{"formula": "Bi3SbTe6", "sg": "Pm", "case": "sheet, 1 layer", "xc": "r²SCAN+D3(BJ)", "ionization potential [eV]": 5.39}